Calculated properties

According to r²SCAN+rVV10, the reaction Cl* + H* → HCl(g) (recombinative desorption) at the two atoms of one dimer (C-Cl and C-H) on otherwise H-covered diamond(001)-2×1 (A = 1.01 nm² per surface cell) (remark: this method missed its lab check on barriers; the products lie above the transition state; the saddle covers only part of the step) has an activation barrier of 2.67 eV and an overall barrier (largest rise from any state to a later one, desorption included) of 3.23 eV. According to PBEsol, Zn-Zr co-doped wurtzite GaN with 16.7% Zn and 16.7% Zr on the cation sites ((0001) film, -2% biaxial strain, one Ga32Zn8Zr8N48 SQS, single-domain) (remark: not checked against measurements) has an elastic constant C11 of 294 GPa, an elastic constant C12 of 148 GPa, an elastic constant C13 of 119 GPa, an elastic constant C33 of 294 GPa and an elastic constant C44 of 64 GPa. According to ωB97M-V//ωB97X-D3(BJ), the electron-induced cleavage of a free GeO(OH)2 molecule into neutral GeO(OH), the OH⁺ fragment ion and 2 outgoing electrons (remark: not checked against measurements) has a thermochemical threshold energy at 0 K of 16.79 eV. At the r²SCAN+rVV10 level, a vacuum-separated HfO2 (111) slab containing 8 cation layers and constructed from the monoclinic structure (space group P21/c) (pristine surfaces, 2D lattice optimized, areas of the initial as-cut cell) (remark: not checked against measurements) shows a mean bond length of O bound to 2 cations (at the surface) of 1.99 Å, a mean Bader charge of O bound to 2 cations (at the surface) of -1.26 e, a mean bond length of O bound to 3 cations (at the surface) of 2.13 Å, a mean Bader charge of O bound to 3 cations (at the surface) of -1.33 e, a mean bond length of O bound to 4 cations (at the surface) of 2.19 Å and a mean Bader charge of O bound to 4 cations (at the surface) of -1.34 e. At the r²SCAN+rVV10//rev-vdW-DF2 level, the reaction Ni(acac)2* → Ni(CH3C(O)CC(CH3)O)(acac)* + H* on Al/Ni-terminated NiAl(110) precovered with 12.2 Al per nm² (1.64 nm² cell, acac: acetylacetonate) (remark: the same calculation in rev-vdW-DF2 missed its lab check on clean surfaces' barriers) shows an energy of the transition state relative to the gas-phase reactant of -2.14 eV. According to transition-state theory on optB88-vdW//r²SCAN+rVV10, the reaction Hf(NEtMe)4 → Hf(NEtMe)3* + NEtMe* (Hf(NEtMe)4 = tetrakis(ethylmethylamido)hafnium) at a full inhibitor layer of acetylacetone (enol) (bound by Hacac → C5H7O2* + ½ H2; 2.5 per nm²), less one molecule per cell, on bare Ru(0001) (1.57 nm² cell, gas at 10 Pa) (remark: not checked against measurements; from a constrained structure, not a true saddle; with estimated vibrations) has a log10 of the rate constant of the reaction from the adsorbed state in s⁻¹ (250 °C) of -1.8. At the optB88-vdW//rev-vdW-DF2 level, SiH* dissociation into H* and Si* on F-covered Mo(110) (10.7 F atoms nm⁻²) (in-plane cell area 1.12 nm²) (remark: the same calculation in rev-vdW-DF2 missed its lab check on clean surfaces' barriers; the layer has a lower arrangement that the search missed; the layer rearranges into a higher form than its reference, and a lower one may exist; the saddle is mainly another motion than the bond's breaking) shows an energy of the transition state less that on the clean surface, both relative to the gas of 0.34 eV. According to r²SCAN+rVV10, a shorted thin-film capacitor of wurtzite-structured AlN(0001) with Co-terminated CoAl(001) as top and bottom electrodes (8 cation layers, CsCl-type CoAl pseudomorphic to the film, single ferroelectric domain, abrupt junctions) (remark: this method missed its lab check; includes any change in the interface's bonding) has a change in the electron barrier on polarization switching (pointing away from the electrode minus toward it) of 0.62 eV, a change in the electron barrier on polarization switching (pointing away from the electrode minus toward it, scaled to a thick film) of 0.64 eV and an effective screening length of 0.021 Å.